Calculated properties

Sc4Ag2InAl (space group R-3m) by r2SCAN => density of states within about 0.2 eV of the Fermi level 0.658 states/eV per atom
CaRuPb2O6 (space group R-3) by r2SCAN+rVV10 => density of states within about 0.2 eV of the Fermi level 0.204 states/eV per atom, spin polarisation near the Fermi level 97.39 %, largest spin moment on one atom 1.339 μB
CrMn2 (space group Fd-3m), on the lattice of WMn2 by WC => density of states within about 0.2 eV of the Fermi level 1.652 states/eV per atom, largest spin moment on one atom 0.001 μB
ZrAg5 (space group P4/mmm) by HSE06 => density of states within about 0.2 eV of the Fermi level 0.445 states/eV per atom
PdIr3GeSi3 (space group R3) by r2SCAN => density of states within about 0.2 eV of the Fermi level 0.300 states/eV per atom
Mg4Sn3 (space group Immm) by r2SCAN => density of states within about 0.2 eV of the Fermi level 0.371 states/eV per atom
ZrNbRu2Co2 (space group Imm2), on the lattice of TiNbRu2Co2 by PBEsol => density of states within about 0.2 eV of the Fermi level 1.078 states/eV per atom
Ti5Se3S (space group Cm) by r2SCAN => density of states within about 0.2 eV of the Fermi level 0.717 states/eV per atom